DFT results

tetragonal AuCu3Zn4 intermetallic [P4/mmm]
functional: SG4
E_f: -0.13 eV per atom

monoclinic indium tin oxide (In4SnO8) [C2/m], uniaxial strain ∥ [001]: -2.4%, transverse dimensions constant
functional: DD-RSH-CAM
calculated lowest direct bandgap: 4.339 eV

GaAs (gallium arsenide), +2.25% shear, axes [110] and [001]
functional: GFN1-xTB (tight binding)
strain energy: 1.342 meV atom⁻¹
shearing stress: 0.809 GPa

tetragonal rubidium magnesium thallium fluoride (RbMgTlF4) [I4mm], +2.4% (001) biaxial strain, out-of-plane dimension fixed
functional: r²SCAN
strain energy: 6.654 meV atom⁻¹
avg. in-plane stress (+ = tension): 2.542 GPa

rhombohedral zirconium niobium carbide (ZrNbC2) [R3m]
functional: HSE06
calculated bandgap energy: 0.00 eV

orthorhombic SrAg2GaSn intermetallic [Imm2]
functional: GGA-PBEsol
remark: without LO-TO splitting
highest optical phonon frequency at Γ: 205 cm⁻¹

wurtzite aluminum phosphide, -1% (0001) biaxial strain
functional: HSE06
calculated bandgap energy: 2.73 eV
expt.: unstrained AlP (zincblende, F-43m): band gap 2.42 eV (300 K, indirect)

orthorhombic Sr4Au4As3P [Imm2], -1% (001) biaxial strain
functional: HSE06
lowest zone-centre optic mode frequency (negative when imaginary): 25.93 cm⁻¹

rhombohedral scandium magnesium aluminum oxide (ScMg3AlO6) [R3m]
functional: GGA-PBEsol
average electron effective mass: 0.43 m0

orthorhombic BaAgZn2Ga intermetallic [Imm2], P = 2 GPa
functional: r²SCAN
volume: 21.8 Å³ per atom

trigonal CdBe5S5Se [P3m1]
functional: HSE06
volume: 16.3 Å³ per atom

rhombohedral Sn2AsS [R-3m]
functional: GGA-PBEsol
density of electronic states g(E) within roughly 0.2 eV on either side of the Fermi level: 0.525 states/eV per atom
intraband plasma frequency ω_p (isotropic average): 6.015 eV
in-plane Drude plasma frequency: 6.107 eV
c-axis Drude plasma frequency: 5.827 eV
ρ × λ (directional average): 11.10 10⁻¹⁶ Ω m²
in-plane ρλ product: 10.61 10⁻¹⁶ Ω m²